Calculated properties

MnPt6Cu in Fm-3m
functional: r2SCAN
magnetic moment: 0.00 Bohr magnetons per atom